Computed values

Q: What does r2SCAN+rVV10 give for the etch step (*O)2HfF2 + HF(g) + H2O(g) → (*O)HfF3 + *OH + H2O(g) (HF breaking the Hf-O back bond, with H2O as the proton's relay; once the site has reacted with 1 HF; Hf in place of the reacting Si atom; the site also has a dative bond to *OH) on (101) surface of α-cristobalite SiO2 with a single-silanol density of 4.9 nm⁻² (1.63 nm² slab model) (remark: the path runs on past a lower adduct)?
A: The highest occupied orbital energy ε_HOMO of the slab relative to E_vac (post-step, any volatile product removed) is -8.26 eV and the E_LUMO of the reacted slab (E_vac = 0, any gas product removed) is -1.99 eV.

Task: estimate the r2SCAN+rVV10 result for the reaction NH2* + H2O2 → OOH* + NH3 (surface group's replacement) on amorphous Si3N4 with 4.3 NH2 and 4.3 NH per nm² (lateral cell size 1.16 nm²) (remark: one patch of a glass that a learned potential made).
Answer: energy of the slab's highest occupied state with respect to vacuum prior to reaction -4.51 eV and E_LUMO − E_vac of the slab before reaction -0.78 eV

Task: estimate the r2SCAN+rVV10 result for the etch step (*Ge)2Ge(OH)2 + HF(g) → (*Ge)GeF(OH)2 + *GeH (HF breaking the Ge-Ge back bond; once the site has reacted with 1 H2O) on H-covered Ge(111) with one adatom bound to each topmost Ge (1.25 nm² slab model) (remark: its k-points omit Γ, so the gap may be too wide).
Answer: energy of the highest occupied state of the initial slab, referenced to vacuum -4.83 eV and vacuum-aligned LUMO level of the starting slab -3.28 eV

Q: What does r2SCAN+rVV10 give for the etch step (*Si)(*SiH)2SiH + I(g) → (*Si)(*SiH)2Si• + HI(g) (I• taking H) on H-covered Si(110) with one adatom bound to each topmost Si (1.25 nm² slab model) (remark: its k-points omit Γ, so the gap may be too wide)?
A: The energy of the highest occupied state of the initial slab, referenced to vacuum is -5.31 eV, the vacuum-aligned LUMO level of the starting slab is -3.23 eV, the highest occupied orbital energy ε_HOMO of the slab relative to E_vac (post-step, any volatile product removed) is -5.07 eV and the E_LUMO of the reacted slab (E_vac = 0, any gas product removed) is -3.86 eV.

Task: estimate the r2SCAN+rVV10 result for the etch step *GaF + *NH + HF(g) + HF(g) → *GaF-F + *NH-H + HF(g) (HF splitting its H-F bond over GaF and NH, with a second HF as the proton's relay) on GaN(10-10) with each surface Ga terminated by one F and each surface N by one H (0.99 nm² slab model).
Answer: energy of the highest occupied state of the initial slab, referenced to vacuum -8.09 eV, vacuum-aligned LUMO level of the starting slab -5.20 eV, highest occupied orbital energy ε_HOMO of the slab relative to E_vac (post-step, any volatile product removed) -8.24 eV and E_LUMO of the reacted slab (E_vac = 0, any gas product removed) -5.41 eV